First-principles data

r2SCAN+U gives Bi2MnO4 (P42/mbc) a net moment of 0.00 μB per atom.
HSE06 hybrid DFT gives Be2SiO4 (R-3) (temperature: 300) a lattice thermal conductivity in its best direction at 300 K by the Boltzmann equation in HSE06 of 81.30 W/(m K), a mean lattice thermal conductivity with one isotope of each element at 300 K by the Boltzmann equation in HSE06 of 62.15 W/(m K), a share of the heat-carrying phonons' scattering that is by four-phonon collisions at 300 K by the Boltzmann equation in HSE06 of 2.7 %, a free path beyond which half of the heat is carried at 300 K by the Boltzmann equation in HSE06 of 171.8 nm, a lattice thermal conductivity along a at 300 K by the Boltzmann equation in HSE06 of 51.81 W/(m K) and a lattice thermal conductivity along b at 300 K by the Boltzmann equation in HSE06 of 51.81 W/(m K).
PBE0 predicts that Ba3Si6O6(CN2)3N4 (P3) has a theoretical least direct gap of 6.40 eV, a theoretical band gap with spin-orbit coupling of 6.24 eV, a density of 3.30 g/cm³ and an energy above competing phases of 40 meV/atom.
DFT (PBEsol) gives MoRe4Si3 (I4/mcm) a bulk modulus of 303 GPa.
DFT (PBEsol) gives a (211)-oriented surface of Zr4Au2B (Fd-3m) a surface energy of 1.94 J/m².
r2SCAN meta-GGA gives PON (P41) a net moment of 0.00 μB per atom.
r2SCAN meta-GGA predicts that MgTe2 (Pnnm) (temperature: 300) has a lattice thermal conductivity along c at 300 K by the Boltzmann equation in r2SCAN of 5.02 W/(m K).
r2SCAN meta-GGA gives the (100) surface of Na2BeF4 (Ama2) a surface energy of 0.43 J/m².
a photodiode's simulation (drift-diffusion, with HSE06's gap and AMSET on r2SCAN's bands) predicts that ordered CdSe0.25S0.75 (R3m) (wavelength: 405, thickness: 500, diameter: 20, bias: 1.2, gap: HSE06, bands: semilocal) has a photodiode bandwidth of 38.27 GHz, a quantum efficiency at 405 nm of 99 %, a bandwidth-efficiency product of 37.91 GHz and a saturation current density of 5516.8 A/cm².
r2SCAN+rVV10 predicts that SnAs2S2 (R-3m) has a density of 4.54 g/cm³, a cohesive energy of 3.45 eV/atom and a states at Fermi level of 0.099 per eV per atom.
r2SCAN meta-GGA predicts that MgPd4Au3 (I4/mmm) has a resistivity at 300 K of a square wire 8 nm wide in r2SCAN of 23.9 μΩ cm.
r2SCAN meta-GGA predicts that a (021)-oriented surface of Th4TiGe4MoN14 (Cm) (remark: may be polar) has a surface energy of 1.51 J/m².
r2SCAN meta-GGA gives AlNb3O6 (P6322) a shear modulus of 132 GPa and a Young's modulus of 319 GPa.
phonons at Γ and the response to a field (r2SCAN+rVV10) gives Au2S (Pn-3m) (temperature: 600, bands: hse06, carriers: holes, doping: 19) a static permittivity, as AMSET was given it of 7.0 and a polar phonon's effective energy of 12 meV.
r2SCAN meta-GGA predicts that a (10-11)-oriented surface of BeB38As38Te (P3) (remark: may be polar) has a surface energy of 1.70 J/m².
r2SCAN meta-GGA gives CuBSeS (I212121) a volume of 15.4 Å³ per atom.
r2SCAN, quasi-harmonic to first order predicts that Nb2Ni (Fmmm) has a mean linear thermal expansion at 300 K by r2SCAN of 8.5 10⁻⁶/K, a mean linear thermal expansion from 300 to 1000 K by r2SCAN of 9.0 10⁻⁶/K, a mean Grüneisen parameter at 300 K by r2SCAN of 1.86 and a thermal pressure coefficient at 300 K by r2SCAN of 4.81 MPa/K.
Boltzmann equation in PET-MAD, on a structure that the potential relaxed and DFT didn't predicts that CoIrSb6 (C2/m) (temperature: 300, grain: 50) has a share of the lattice thermal conductivity that is tunnelling between modes at 300 K by the Boltzmann equation in a learned potential of 0.53 %, a share of the heat-carrying phonons' scattering that is by four-phonon collisions at 300 K by the Boltzmann equation in a learned potential of 2.7 %, a free path beyond which half of the heat is carried at 300 K by the Boltzmann equation in a learned potential of 262.9 nm, a lattice thermal conductivity along a at 300 K by the Boltzmann equation in a learned potential of 13.01 W/(m K), a lattice thermal conductivity along b at 300 K by the Boltzmann equation in a learned potential of 12.66 W/(m K) and a lattice thermal conductivity along c at 300 K by the Boltzmann equation in a learned potential of 13.40 W/(m K).
r2SCAN meta-GGA predicts that calcite-type AlBO3 has an electronic permittivity of 3.04, a lowest optical vibration at Γ of 322 cm⁻¹ and a highest vibration at Γ, with the longitudinal shift of 1452 cm⁻¹.
r2SCAN+D4 predicts that the (001) surface of TiSe5 (Fmm2) has a surface energy of 0.12 J/m².
r2SCAN meta-GGA gives a (001)-oriented surface of Fe8Co3Au (P4/mmm) a surface energy of 2.06 J/m².
Boltzmann equation in PET-MAD, on a structure that the potential relaxed and DFT didn't gives TlPbAl3SiO8 (Pc) (temperature: 300) a share of the lattice thermal conductivity that is tunnelling between modes at 300 K by the Boltzmann equation in a learned potential of 49.87 %, a share of the heat-carrying phonons' scattering that is by four-phonon collisions at 300 K by the Boltzmann equation in a learned potential of 20.3 %, a free path beyond which half of the heat is carried at 300 K by the Boltzmann equation in a learned potential of 1.1 nm, a lattice thermal conductivity along a at 300 K by the Boltzmann equation in a learned potential of 1.40 W/(m K), a lattice thermal conductivity along b at 300 K by the Boltzmann equation in a learned potential of 1.35 W/(m K) and a lattice thermal conductivity along c at 300 K by the Boltzmann equation in a learned potential of 1.15 W/(m K).
r2SCAN+rVV10 gives SrPb4Te5 (I4/m) a net moment of 0.00 μB per atom.
HSE06 hybrid DFT predicts that ordered CdTa0.5Nb0.5O3 (P3) has a theoretical least direct gap of 3.20 eV and a density of 5.49 g/cm³.
r2SCAN meta-GGA predicts that Rb5AlO4 (Pnma) has a net moment of 0.00 μB per atom.
r2SCAN meta-GGA gives Ce2GeN4 (Fd-3m) an energy of formation of -0.67 eV per atom.
a learned potential, quasi-harmonic to first order, on a structure that the potential relaxed and DFT didn't gives Ca4Al6O12Te (I-43m) a thermal expansion along c at 300 K by a learned potential of -0.6 10⁻⁶/K.
r2SCAN meta-GGA gives Cd2PI (Pna21) a density of 4.92 g/cm³, an energy above competing phases of -18 meV/atom and a cohesive energy of 2.10 eV/atom.
r2SCAN meta-GGA gives a (110)-oriented surface of Ag2InBTe4 (I-4) a surface energy of 0.25 J/m².
r2SCAN meta-GGA predicts that HgGaAlGeAs4 (P222) (remark: without spin-orbit coupling) has a theoretical band gap of 0.00 eV.
r2SCAN+rVV10 gives Bi4Se3S3 (Pmc21) a volume of 26.6 Å³ per atom.
DFT (PBEsol) predicts that YAu2O4 (I41/a) has a volume of 12.6 Å³ per atom.